Computed values

formula  case  functional  remark  result
α-cristobalite SiO2(101) with 4.9 single silanols per nm²  band of the O-H stretch of hydrogen-bonded OH bonded to Hf (one mode per cell) at the reacting site before the step O-Hf(C5H5)(OH)2* + H2O → O-Hf(OH)3* + CpH (earlier: HfCp(NMe2)3 binds at O-H and loses NMe2 as HNMe2, then H2O replaces the grafted group's NMe2 with OH, releasing HNMe2 (twice)), 1.6 nm² cell  r²SCAN+rVV10  not checked against measurements  out-of-plane IR intensity per cell 81 km/mol
otherwise H-passivated Si(001)-(2×1) surface  band of the symmetric Si-H stretch of SiH3 bonded to Si (one mode per cell) at the reacting site after the step Si2H6(g) → SiH3* + SiH3* (at the two atoms of one dimer (bare Si and bare C)), 2.4 nm² cell  r²SCAN+rVV10  not checked against measurements; the product may have lower forms  out-of-plane IR intensity per cell 4.6 km/mol
amorphous InGaZnO4 with 6.9 OH per nm²  band of the bend of OH bonded to Ga and In (the higher in wavenumber of 2 such; one mode per cell) at the reacting site before the step O-H* + Si2Cl6 → O-Si(SiCl3)Cl2* + HCl (SiCl3 = trichlorosilyl), 1.2 nm² cell  PBEsol  not checked against measurements; one small patch, and a learned potential made the glass  out-of-plane IR intensity per cell 6.4 km/mol
β-Si3N4(0001) with 6.0 NH2 and 6.0 NH per nm²  band of the antisymmetric N-H stretch of weakly hydrogen-bonded NH2 bonded to Si (one mode per cell) at the reacting site after the step N-H* + N-HfCl3* → (N)2HfCl2* + HCl (earlier: HfCl4 binds at N-H and loses Cl as HCl), 1.5 nm² cell  PBEsol  not checked against measurements; another conformer than in r2SCAN+rVV10; the product may have lower forms  out-of-plane IR intensity per cell 6.7 km/mol
hydroxylated (001) face of monoclinic-phase HfO$_2$ with bridge-bonded OH at an areal density of 7.6 nm⁻²  band of the bend of OH bonded to two Hf (the 2nd highest in wavenumber of 3 such; 3 modes per cell) at the reacting site after the step O-H* + O-MoO2Cl* → (O)2MoO2* + HCl (earlier: MoO2Cl2 binds at O-H and loses Cl as HCl), 1.1 nm² cell  PBEsol  not checked against measurements; the product may have lower forms; rough, from few k-points  in-plane IR intensity per cell (x + y) 500 km/mol
hydroxylated α-Al$_2$O$_3$(0001) with a bridging OH density of 15.3 nm⁻²  band of the Al-O stretch of OH bonded to two Al (one mode per cell) at the reacting site after the step O-H* + SiMe2(NMe2)2 → O-SiMe2(NMe2)* + HNMe2, 1.4 nm² cell  r²SCAN+rVV10  not checked against measurements; the product may have lower forms; less sure, as it couples to atoms that were held  out-of-plane IR intensity per cell 25 km/mol
bare Mo(110)  band of the rock of CH3 bonded to C (mixed with the C-C stretch of CH3 bonded to C; wag of CH2 bonded to C and three Mo; the 3rd highest in wavenumber of 5 such; one mode per cell) at the reacting site after the step ZnEt2 → ZnEt* + Et*, 1.1 nm² cell  r²SCAN+rVV10  not checked against measurements; the product may have lower forms  out-of-plane IR intensity per cell 0.0 km/mol
Ge(100)-(2×1), with one H on each dimer atom  band of the C-H stretch of CH2 bonded to C and N (the lower in wavenumber of 2 such; one mode per cell) at the reacting site after the step Ge-H* + Hf(NEtMe)4 → Ge-NEtMe* + HfH(NEtMe)3, 1.3 nm² cell  PBEsol  not checked against measurements; the product may have lower forms; rough, from few k-points  in-plane IR intensity per cell (x + y) 190 km/mol
clean Ru(0001) surface  band of the umbrella of CH3 bonded to N (one mode per cell) at the reacting site after the step NMe2* → NMe* + CH3* (earlier: NMe2 is adsorbed alone), 1.0 nm² cell  rev-vdW-DF2  not checked against measurements; the product may have lower forms  out-of-plane IR intensity per cell 2.7 km/mol
bare β-Ga2O3(010)  band of the umbrella of CH3 bonded to Si (3 modes per cell) at the reacting site after the step SiMe3(NMe2) → SiMe3* + NMe2*, 1.4 nm² cell  PBEsol  not checked against measurements; the product may have lower forms; rough, from few k-points  in-plane IR intensity per cell (x + y) 93 km/mol